Calculated properties

We ran ωB97X-D3(BJ) on an intermediate of the gas-phase ligand exchange Ru(C2H5)Cp(CO)2 + Al(CH3)3 → Ru(CH3)Cp(CO)2 + Al(C2H5)(CH3)2 (singlet, both breaking and forming bonds present) and found that its ΔS(298 K, 1 bar) relative to separated reactants is -199.2 J/(mol K), its internuclear distance R(Ru–Al) of the additional bond between the two reactant fragments is 2.54 Å, its Mayer bond order (MBO) of the additional Ru–Al bond linking the reactants is 0.32, its internuclear distance R(H–Al) of the additional bond between the two reactant fragments is 1.93 Å, its Mayer bond order (MBO) of the additional H–Al bond linking the reactants is 0.13 and its Hirshfeld partial charge summed over the first reactant's atoms is 0.14 e.